Computed values

r2SCAN+rVV10 run on ZnErRbS3 (Cmcm) finished: average QTAIM atomic volume of Rb = 27.2 Å^3, average QTAIM atomic volume of Er = 14.5 Å^3, average QTAIM atomic volume of Zn = 12.7 Å^3, average QTAIM atomic volume of S = 31.4 Å^3
r2SCAN+rVV10 run on AuKSe5 (Ibam) finished: average QTAIM atomic volume of K = 21.5 Å^3, average QTAIM atomic volume of Au = 26.6 Å^3, average QTAIM atomic volume of Se = 30.0 Å^3
r2SCAN meta-GGA run on SrZrCu4Al2 (P-6m2) finished: average QTAIM atomic volume of Sr = 20.2 Å^3, average QTAIM atomic volume of Zr = 14.2 Å^3, average QTAIM atomic volume of Cu = 20.8 Å^3, average QTAIM atomic volume of Al = 12.7 Å^3
r2SCAN meta-GGA run on Al2Cu4HfCa (P-6m2) finished: average QTAIM atomic volume of Ca = 13.7 Å^3, average QTAIM atomic volume of Hf = 14.1 Å^3, average QTAIM atomic volume of Cu = 20.1 Å^3, average QTAIM atomic volume of Al = 11.7 Å^3
r2SCAN meta-GGA run on Ru4WV5 (P4/mmm) finished: average QTAIM atomic volume of V = 9.4 Å^3, average QTAIM atomic volume of W = 17.8 Å^3, average QTAIM atomic volume of Ru = 17.8 Å^3
r2SCAN+rVV10 run on ZnBiKTe3 (P21/m) finished: average QTAIM atomic volume of K = 22.6 Å^3, average QTAIM atomic volume of Bi = 26.0 Å^3, average QTAIM atomic volume of Zn = 16.3 Å^3, average QTAIM atomic volume of Te = 45.9 Å^3
r2SCAN+rVV10 run on ordered Ba2Ge0.5Si0.5S4 (Pmc21) finished: average QTAIM atomic volume of Ba = 26.8 Å^3, average QTAIM atomic volume of Ge = 12.1 Å^3, average QTAIM atomic volume of Si = 5.3 Å^3, average QTAIM atomic volume of S = 30.6 Å^3
r2SCAN meta-GGA run on URhS3 (Pnma) finished: average QTAIM atomic volume of Rh = 14.7 Å^3, average QTAIM atomic volume of U = 18.3 Å^3, average QTAIM atomic volume of S = 20.1 Å^3